SiN(CH<sub>3</sub>)<sub>2</sub>(ads) + H(ads) → HN(CH<sub>3</sub>)<sub>2</sub>(ads) + Si(ads) on Si-terminated tetragonal MoSi<sub>2</sub>(112)
functional: rev-vdW-DF2
remark: this method missed its lab check; the saddle is only one stage's, and another may be higher; DFT didn't follow the whole path
activation energy E<sub>a</sub> (reference: reactants adsorbed separately): 1.09 eV

reaction H<sub>2</sub>* + Cl* → HCl* + H* on Mo(110) precovered with 8.9 Cl per nm², in-plane cell area 1.12 nm²
functional: RPBE//rev-vdW-DF2
remark: the barrier may be too high, as the path starts above the reactants' lowest state; the layer rearranges into a higher form than its reference, and a lower one may exist
activation energy E<sub>a</sub> (reference: reactants adsorbed separately): 0.86 eV

step in which adsorbed ScBr<sub>3</sub> and adsorbed AlH<sub>2</sub> react to give adsorbed AlH<sub>2</sub>Br and adsorbed ScBr<sub>2</sub> on Al/Sc-terminated Al<sub>3</sub>Sc(111)
functional: r2SCAN+rVV10//rev-vdW-DF2
remark: the same calculation in rev-vdW-DF2 missed its lab check
activation energy E<sub>a</sub> (reference: reactants adsorbed separately): 1.52 eV

reaction of adsorbed TaH<sub>2</sub> with adsorbed H to form adsorbed TaH and adsorbed H<sub>2</sub> on the Si-terminated (10-12) facet of TaSi<sub>2</sub>
functional: rev-vdW-DF2
remark: this method missed its lab check; the surface itself rearranges
activation energy E<sub>a</sub> (reference: reactants adsorbed separately): 1.17 eV

reaction Ir(Cp)* + H* → Ir* + CpH* on Ir(211)
functional: optB88-vdW//rev-vdW-DF2
remark: the same calculation in rev-vdW-DF2 missed its lab check; the saddle is mainly another motion than the bond's breaking
activation energy E<sub>a</sub> (reference: reactants adsorbed separately): 1.50 eV

reaction of adsorbed MoCl<sub>4</sub> with adsorbed H to form adsorbed MoCl<sub>3</sub> and adsorbed HCl on the Si-terminated (110) facet of Mo<sub>3</sub>Si
functional: r2SCAN+rVV10//rev-vdW-DF2
remark: the same calculation in rev-vdW-DF2 missed its lab check; the saddle is only one stage's, and another may be higher; DFT didn't follow the whole path
activation energy E<sub>a</sub> (reference: reactants adsorbed separately): 0.98 eV

reaction of adsorbed Al(CH<sub>3</sub>) with adsorbed H to give adsorbed Al and adsorbed CH<sub>4</sub> on the Al/Co-terminated (110) surface of CoAl
functional: RPBE//rev-vdW-DF2
remark: a lower path, on which other bonds change too, may exist
activation energy E<sub>a</sub> (reference: reactants adsorbed separately): 2.12 eV

CH<sub>2</sub>CHC(O)CHCCHC* + O* → CHCHC(O)CHCCHC* + OH* on Ni(111)
functional: optB88-vdW//rev-vdW-DF2
remark: the same calculation in rev-vdW-DF2 missed its lab check
activation energy E<sub>a</sub> (reference: reactants adsorbed separately): 1.59 eV

reaction TiCl4* + SiI3* → TiCl3* + SiClI3* on Si-terminated C49-TiSi2(021) (axes a < c < b)
functional: rev-vdW-DF2
remark: this method missed its lab check; the surface itself rearranges; an adsorbate has partly split; close to its periodic image, so may depend on the cell's size; DFT didn't follow the whole path
activation energy E<sub>a</sub> (reference: reactants adsorbed separately): 0.26 eV

reaction Rh(acac)(CO)2* + O* → Rh(acac)(CO)* + CO2* on Rh(211), acac: acetylacetonate
functional: optB88-vdW//rev-vdW-DF2
remark: the same calculation in rev-vdW-DF2 missed its lab check; the path may rise further; only an estimate, as no saddle converged
activation energy E<sub>a</sub> (reference: reactants adsorbed separately): 2.03 eV

the reaction Ni(Me-amd)* + H* → Ni* + HMe-amd* on Ni-terminated δ-Ni2Si(100) (axes b < a < c), HMe-amd: N,N'-dimethylacetamidine, Me-amd: N,N'-dimethylacetamidinate
functional: RPBE//rev-vdW-DF2
remark: the saddle is only one stage's, and another may be higher; DFT didn't follow the whole path
activation energy E<sub>a</sub> (reference: reactants adsorbed separately): 0.72 eV

reaction Co(Me-amd)2* + O* → Co(CH3NC(CH3)NCH2)(Me-amd)* + OH* on Co(0001), Me-amd: N,N'-dimethylacetamidinate
functional: optB88-vdW//rev-vdW-DF2
remark: the same calculation in rev-vdW-DF2 missed its lab check
activation energy E<sub>a</sub> (reference: reactants adsorbed separately): 1.15 eV